{"formula": "gaseous butanethiol (BuSH)", "case": "C atom (bonded to 3 H and C), free gas-phase molecule", "xc": "PBEsol ΔSCF on r2SCAN+rVV10 geometries", "C 1s core-electron binding energy (CEBE) relative to vacuum after calibration to a single measured line [eV]": 290.67, "C 1s binding energy shift relative to C bonded to 4 H in gas-phase CH4 [eV]": -0.17}
{"formula": "diamond cubic silicon", "case": "H interstitial defect paired with a Zn substitutional (H_{i}–Zn_{Si}), 0 charge state, slightly distorted from Cs to C1 symmetry", "xc": "HSE06 at r2SCAN's lattice", "d(H–Si) at the defect (64-atom host supercell, 1 k-point) [Å]": 1.495}
{"formula": "single Zn impurity atom in glassy SiOₓ with x = 1.5", "case": "q = 0, cell-to-cell mean", "xc": "r2SCAN", "remark": "the glass is a bond-switching model", "transition-state total magnetic moment for migration [μB]": 0, "shortest interatomic distance to Zn at the migration transition state [Å]": 2.44, "transition-state strain energy of the glass matrix for migration [eV]": 0.40}
{"formula": "aqueous cleavage of the Sn-O bond of Sn(OH)3-OGa(OH)2(H2O) (a cluster model of an oxide of In, Ga, Zn or Sn, such as IGZO or ITO) by HF", "case": "with 3 extra explicit water molecules and 1 M etchant, route where the new group first attaches to the metal", "xc": "ωB97M-V/SMD//B3LYP-D4", "remark": "this method missed its lab check; includes the metal's uptake of water; the metal may hold too few waters; forms with a further bridge, which can be much lower, were left out", "electronic complexation energy (reactant complex minus separated reactants) [kJ mol⁻¹]": -136.8, "ΔE‡_el (separated reactants → TS1, Sn-F bond formation) [kJ mol⁻¹]": -87.5, "E_el(intermediate) − E_el(separated reactants) with the bond intact and a new non-H2O ligand on the metal [kJ mol⁻¹]": -163.0, "electronic energy of TS2 (Sn-O bond cleavage) relative to the separated reactants [kJ mol⁻¹]": -115.0, "electronic energy of the post-reaction complex with respect to the separated reactants [kJ mol⁻¹]": -148.1}